{"formula": "zinc-blende tin carbide", "sg": "F4̄3m", "xc": "LDA", "K_0 [GPa]": 131}
{"formula": "GaN (gallium nitride)", "sg": "P6̄m2", "xc": "revPBE", "remark": "doubtful: it includes the strain energy of another functional's geometry", "energy relative to wurtzite [meV/atom]": 950.4}
{"formula": "BaGeO3", "sg": "Amm2", "xc": "AM05", "formation enthalpy [eV/atom]": -2.08}
{"formula": "Ir₁₁Ni", "sg": "P6̄m2", "xc": "r²SCAN", "computed bandgap [eV]": 0.00}
{"formula": "NaBaTiBiO6", "sg": "F-43m", "case": "at 12 GPa", "xc": "GGA-PBE", "V/N [Å3/atom]": 12.7}
{"formula": "SrPbPCl", "case": "ultrathin sheet", "xc": "PET-OMat-S (machine-learned potential)", "lowest q = 0 optical phonon frequency ν_opt (minus sign if imaginary) [cm-1]": 63.13}
{"formula": "ordered Hf₁.₅Ti₀.₅NbN₃", "sg": "P3̄m1", "case": "+1.5% (0001) biaxial strain", "xc": "GGA-PBEsol", "DOS within ~0.4 eV of E_F [states/eV per atom]": 0.364, "strain-induced change in total energy [meV/atom]": 7.170, "mean in-plane stress σ_∥ (positive = tensile) [GPa]": 7.127}
{"formula": "ScI₃O₉", "sg": "P6₃", "xc": "GGA-PBEsol", "K_0 [GPa]": 31}
{"formula": "Mg2Cd2ZnHgTe6", "sg": "P1", "xc": "PBE+D3", "remark": "doubtful: it includes the strain energy of another functional's geometry", "formation enthalpy [eV/atom]": -0.50}
{"formula": "V2Se5", "sg": "I4/mmm", "xc": "PET-OMAD-S (machine-learned potential)", "V/N [Å3/atom]": 33.2}
{"formula": "ZnSiO₃ (zinc metasilicate)", "sg": "Imm2", "case": "-2% (010) biaxial strain", "xc": "GGA-PBEsol", "lattice parameter a [Å]": 2.696, "b [Å]": 11.01, "c-axis length [Å]": 5.750, "density ρ [g cm⁻³]": 5.507, "mean nearest-neighbour distance [Å]": 1.813, "shortest center-to-vertex distance in the O coordination polyhedron [Å]": 1.742, "observed": "unstrained ZnSiO3 (amorphous): density = 3.86 g/cm³ (glass)"}
{"formula": "CrVAsP", "sg": "P3m1", "case": "under 1.5 GPa pressure", "xc": "PET-OMat-S (machine-learned potential)", "V/N [Å3/atom]": 13.7}